Computed values

| Formula | Symmetry | Method | Result |
|---|---|---|---|
| V7Co6 | R-3m | r²SCAN | enthalpy of formation -0.08 eV atom⁻¹ |
| Mn2FeAuN | P4/mmm | r²SCAN | unscreened intraband plasma energy 3.36 eV; smallest eigenvalue of the unscreened plasma frequency tensor 3.24 eV; lowest plasmon energy 21.11 eV; absorptance averaged over the solar spectrum in the opaque limit 51 %; visible light transmittance of a 10 nm film 28 %; spectral width of the hyperbolic regime 0.00 eV |